DFT results

Task: estimate the r2SCAN+rVV10 result for TlBiS2 (0001) (R-3m) covered by Li2S (111) (Fm-3m).
Answer: work of separation 0.241 J/m², shortest distance across 2.80 Å and interface dipole -0.504 eV

Q: What does r2SCAN+rVV10 give for BaZnO2 (01-12) (P3_121) covered by GeO2 (110) (P4_2/mnm)?
A: The work of separation is 1.71 J/m², the shortest distance across is 1.78 Å and the interface dipole is 2.42 eV.

Q: What does r2SCAN+rVV10 give for GaSb (111)B (F-43m) covered by Ti (0001) (P6_3/mmc), lattice match 3 (remark: this method failed a lab check: work of separation)?
A: The work of separation is 3.15 J/m².

Q: What does r2SCAN+rVV10 give for Ba2ZrO4 (001) (I4/mmm) covered by LaYO3 (100) (Pnma)?
A: The work of separation is 0.874 J/m², the shortest distance across is 2.52 Å and the interface dipole is 1.59 eV.

Q: What does r2SCAN+rVV10 give for ZnV2O6 (001) (C2/m) covered by TiO2 (101) (P4_2/mnm)?
A: The work of separation is 1.41 J/m², the shortest distance across is 1.86 Å and the interface dipole is 0.935 eV.

Q: What does r2SCAN+rVV10 give for RbBr (100) (Fm-3m) covered by TaTe2 (20-1) (C2/m) (remark: this method failed a lab check: work of separation)?
A: The work of separation is 0.210 J/m².

Q: What does r2SCAN+rVV10 give for BaTe3 (100) (P-42_1m) covered by MoP (10-11) (P-6m2) (remark: this method failed a lab check: work of separation)?
A: The work of separation is 1.70 J/m².

Q: What does r2SCAN+rVV10 give for InP (110) (F-43m) covered by ZnIn2Te4 (100) (I-4)?
A: The work of separation is 0.453 J/m², the shortest distance across is 2.48 Å and the interface dipole is 0.268 eV.